formula & symmetry & method & result & experimental value \\
\hline
K3CoFeO5 & P1 & r2SCAN+U & net magnetic moment μ 0.00 Bohr magnetons per atom & - \\
AlTl$_{3}$Te$_{3}$ & #2 & DFT (r2SCAN) & density ρ 6.87 g/cm3; decomposition energy (negative if stable) 16 meV atom⁻¹; cohesive energy 2.84 eV/atom & - \\
CuCsSe$_{4}$ & #4 & DFT (r2SCAN) & cell volume per atom 31.2 Å³ per atom & - \\
tetrasodium silicate & #2 & DFT-PBE & density ρ 2.57 g/cm3; cohesive energy 4.45 eV/atom & density 2.65 g/cm³ \\
SnHgEu & #186 & r2SCAN+rVV10 & net magnetic moment μ 2.34 Bohr magnetons per atom & - \\
PdAg$_{2}$Br$_{2}$Cl$_{4}$ & #58 & DFT (r2SCAN) & net magnetic moment μ 0.00 Bohr magnetons per atom & - \\
indium sesquiselenide & #160 & r2SCAN+rVV10 & density ρ 5.68 g/cm3; decomposition energy (negative if stable) -27 meV atom⁻¹; cohesive energy 3.36 eV/atom & In2Se3 (orthorhombic): density 5.67 g/cm³; In2Se3 (phase not stated): cohesive energy 3.05 eV per atom (heats of formation) \\
CaSrAs & #139 & r2SCAN+rVV10 & computed electronic band gap 0.00 eV & - \\
BiTlO$_{2}$ & #99 & hybrid DFT (HSE06) & computed electronic band gap 2.14 eV & - \\
tungsten(III) fluoride & #221 & r2SCAN+U+rVV10 & cell volume per atom 17.5 Å³ per atom & - \\
titanium orthosilicate & #216 & DFT (LDA) & net magnetic moment μ 0.00 Bohr magnetons per atom & - \\
Lu$_{3}$LaO$_{6}$ & #11 & DFT (r2SCAN) & cell volume per atom 13.6 Å³ per atom & - \\
Mn$_{5}$Y$_{3}$O$_{12}$ & #6 & DFT (r2SCAN) & density ρ 5.64 g/cm3; decomposition energy (negative if stable) 31 meV atom⁻¹; cohesive energy 5.91 eV/atom; DOS at E$_{F}$ 0.11 per eV per atom & - \\
Fe$_{2}$Sr$_{7}$O$_{10}$ & #139 & r2SCAN+U & net magnetic moment μ 0.00 Bohr magnetons per atom & - \\
ordered In$_{0.5}$Ga$_{0.25}$Al$_{0.25}$N & #82 & r2SCANh & cell volume per atom 12.9 Å³ per atom & - \\
BaHAt & P4/nmm & DD-RSH-CAM with spin-orbit coupling & computed smallest vertical gap relative to the band gap E$_{g}$, both from DD-RSH-CAM 0.00 eV & - \\